| crystal | space group | system | theory | density of electronic states g(E) within roughly 0.4 eV on either side of the Fermi level [states/eV per atom] |
|---|---|---|---|---|
| AgZnIn | P3m1 | - | GGA-PBEsol | 0.339 |
| Mg2ScZn | F-43m | neutral magnesium vacancy (V_{Mg}) (next to 4 Mg and 4 Sc), simulation box of 32 atoms | DFT-LDA | 0.506 |